First-principles data

1. α-Al2O3 in R-3c, vacancy of Al next to interstitial H, charge -1, spin 1/2, about C1 symmetry, nucleus: Al with 6 O at 1.84 to 1.99 Å, 1.87 Å from the atom with the most spin: HSE (remark: the isotropic part lacks core polarization) smallest-magnitude principal value of the ²⁷Al hyperfine tensor -16.8 MHz, intermediate-magnitude principal component of A(²⁷Al) -20.6 MHz, largest-magnitude principal component of A(²⁷Al) -20.8 MHz